PBEsol predicts that Ca2BiTaO6 (C2/m) has a wavenumber of the lowest-lying optical phonon at the Brillouin zone centre (negative if imaginary) of -63.82 1/cm. SevenNet-l3i5 (machine-learned potential) gives AgCl6Cs2Ir (Fm-3m) a wavenumber of the lowest-lying optical phonon at the Brillouin zone centre (negative if imaginary) of 32.14 1/cm.